Calculated properties

When AlPbO3 [P-31m] (-1% uniaxial strain along [11-20]) is calculated with HSE, the mean atomic volume is 15 Å3/atom.
When NiSiO3 [R3c, no. 161] is calculated with r²SCAN (remark: without LO-TO splitting), the highest optical phonon frequency at Γ is 824 cm⁻¹.
Experiment gives unstrained SiC (phase not stated) a band gap of 3.0 eV (indirect, at low temperature). We ran GLLB-SC on 10H-SiC [P3m1] (-0.5% uniaxial strain along [0001]) and found that its computed VBM–CBM gap is 3.4 eV.
We ran GGA-PBEsol on MgInAlTe4 [I-4] (-2% uniaxial strain along [100]) and found that its lowest optical phonon frequency at Γ (imaginary shown as negative) is 50.35 cm⁻¹, its one-third of the trace of the high-frequency dielectric tensor is 8.682 and its n_∞ (orientational average) is 2.947.
We ran r²SCAN on KHTe [P2_1/m, no. 11] and found that its electron band mass is 0.68 m_e.
We ran r²SCAN+D3(BJ) on Sb4Te3 [R-3m] (at 1.5 GPa) and found that its lowest optical phonon frequency at Γ (imaginary shown as negative) is 36.34 cm⁻¹.
When alpha-ZnP2 [P4_32_12, no. 96] ((001) in-plane biaxial strain of +2%) is calculated with GGA-PBEsol (remark: without LO-TO splitting), the highest optical phonon frequency at Γ is 465 cm⁻¹.
When Zn2SiO4 [I-42m] is calculated with GGA-PBEsol, the orientationally averaged effective hole mass (harmonic average) is 1.751 m_e, the modulus of rigidity (Hill average) is 35.58 GPa, the Hill-averaged Young's modulus is 96.14 GPa, the elastic constant C11 is 138.5 GPa and the elastic constant C12 is 87.47 GPa.